Crystal & Space group & Case & Method & Length of lattice vector a [angstrom] & Cell length c [angstrom] & ρ$_{calc}$ [g/cm3] & Mean nearest-neighbour distance [angstrom] & min. Nb–1NN distance [angstrom] & Largest Nb–ligand distance in the first coordination shell [angstrom] \\
\hline
Zr2TaNb2N5 & R3m & -2.25% biaxial strain in the (0001) plane & PBEsol & 3.079 & 39.34 & 9.551 & 2.192 & 2.181 & 2.223 \\